First-principles data

amorphous InGaZnO<sub>4</sub> with a low mass density of 5.53 g cm⁻³, O atom (bonded to 2 In and 1 Ga at 1.89 to 2.16 Å), quenched, defect-free, sample ID 6 by r²SCAN with semicore states (remark: such values missed their lab check; a learned potential made the glass) => NQCC C_Q for ¹⁷O 5.00 MHz
amorphous In-Ga-Zn-O (In:Ga:Zn = 4:1:1), O atom (bonded to 2 In, 1 Ga and 1 Zn; 3.87 Å from the defect) at interstitial H (charge -1; as H on metal; nearest metals In at 1.7 Å, In at 2.1 Å, In at 3.1 Å, Ga at 3.2 Å and Ga at 3.4 Å) by DFT-r2SCAN (remark: such values missed their lab check; a learned potential made the glass; usually not the lowest form at this charge) => NQCC C_Q for ¹⁷O 2.28 MHz, EFG asymmetry parameter η 0.67
amorphous In-Ga-Zn-O (In:Ga:Zn = 1:3:6), O atom (bonded to 2 Ga and 2 Zn; 2.81 Å from the defect) at interstitial H (charge -1; as H on metal; nearest metals Ga at 1.6 Å, Zn at 1.9 Å, Zn at 2.6 Å, Ga at 2.7 Å and Ga at 3.1 Å) by DFT-r2SCAN (remark: such values missed their lab check; a learned potential made the glass; usually not the lowest form at this charge) => NQCC C_Q for ¹⁷O 1.35 MHz, EFG asymmetry parameter η 0.53
amorphous In-Ga oxide (In:Ga = 1:5), O atom (bonded to 1 In and 2 Ga; 2.36 Å from the defect) at interstitial H (charge +1; as a hydroxyl; nearest metals In at 2.4 Å, Ga at 2.5 Å, In at 2.6 Å, Ga at 3.0 Å and Ga at 3.4 Å) by LAK on r²SCAN geometries (remark: such values missed their lab check; a learned potential made the glass) => NQCC C_Q for ¹⁷O 5.03 MHz
amorphous In-Ga-Zn-O (In:Ga:Zn = 1:1:4), O atom (bonded to 2 In and 2 Zn; 3.00 Å from the defect) at an O vacancy (charge 0; the missing O was bonded to 4 Zn; nearest metals Zn at 1.7 Å, Zn at 1.8 Å, Zn at 2.0 Å, Zn at 2.1 Å and Zn at 2.8 Å) by LAK on r²SCAN geometries (remark: such values missed their lab check; a learned potential made the glass) => NQCC C_Q for ¹⁷O 2.82 MHz
amorphous In-Ga-Zn-O (In:Ga:Zn = 1:3:2), O atom (bonded to 2 Ga and 1 Zn; 3.46 Å from the defect) at interstitial H (charge -1; as H on metal; nearest metals Zn at 1.8 Å, In at 1.8 Å, Ga at 2.6 Å, Zn at 2.9 Å and Zn at 3.0 Å) by DFT-r2SCAN (remark: such values missed their lab check; a learned potential made the glass; usually not the lowest form at this charge) => NQCC C_Q for ¹⁷O -4.72 MHz, EFG asymmetry parameter η 0.62
amorphous In-Ga-Zn-O (In:Ga:Zn = 1:4:1), O atom (bonded to 2 In and 1 Ga; 3.24 Å from the defect) at an O vacancy (charge +2; the missing O was bonded to 1 In and 2 Ga; nearest metals Ga at 2.6 Å, In at 2.7 Å, Ga at 3.1 Å, Ga at 3.3 Å and Zn at 3.4 Å) by DFT-r2SCAN (remark: such values missed their lab check; a learned potential made the glass; includes a lasting rearrangement of the glass) => NQCC C_Q for ¹⁷O 5.83 MHz, EFG asymmetry parameter η 0.16
amorphous In-Ga-Zn-O (In:Ga:Zn = 3:1:1), O atom (bonded to 3 In; 3.61 Å from the defect) at interstitial H (charge +1; as a hydroxyl; nearest metals In at 2.5 Å, Ga at 2.6 Å, In at 2.7 Å, In at 2.7 Å and In at 2.8 Å) by HSE06 on r²SCAN geometries (remark: such values missed their lab check; a learned potential made the glass) => NQCC C_Q for ¹⁷O 4.90 MHz
amorphous In-Ga-Zn-O (In:Ga:Zn = 2:2:1), O atom (bonded to 3 Ga; 2.76 Å from the defect) at interstitial H (charge -1; as H on metal; nearest metals In at 1.7 Å, Ga at 2.5 Å, Ga at 2.6 Å, Ga at 3.3 Å and Ga at 3.3 Å) by LAK on r²SCAN geometries (remark: such values missed their lab check; a learned potential made the glass; the structure isn't a minimum in HSE06; usually not the lowest form at this charge) => NQCC C_Q for ¹⁷O 5.08 MHz
amorphous In-Ga-Zn-O (In:Ga:Zn = 10:1:1), O atom (bonded to 4 In; 3.90 Å from the defect) at interstitial H (charge +1; as a hydroxyl; nearest metals Ga at 2.4 Å, In at 2.6 Å, In at 2.9 Å, In at 3.1 Å and In at 3.3 Å) by HSE06 on r²SCAN geometries (remark: such values missed their lab check; a learned potential made the glass; includes a lasting rearrangement of the glass) => NQCC C_Q for ¹⁷O 2.08 MHz
amorphous In-Ga-Zn oxide (In:Ga:Zn = 5:1:6), O atom (bonded to 3 In and 1 Zn; 3.59 Å from the defect) at interstitial H (charge -1; as a hydroxyl; nearest metals Zn at 2.5 Å, In at 2.6 Å, In at 2.6 Å, Ga at 2.7 Å and Zn at 2.9 Å) by DFT-r2SCAN (remark: such values missed their lab check; a learned potential made the glass; it may ionize in a larger cell; metals trap two of the electrons, and in HSE06 such forms are almost never as stable as charge +1; the sign means little, as η is near 1) => NQCC C_Q for ¹⁷O 2.48 MHz, EFG asymmetry parameter η 0.92